## ScI3 [P-31m]
PET-OMat-S+D3(BJ) (machine-learned potential) results
ΔHf: -1.6 eV per atom
experiment: ScI3 (FeCl3 type, R-3): formation enthalpy -552 kJ/mol, or -1.43 eV/atom (298 K)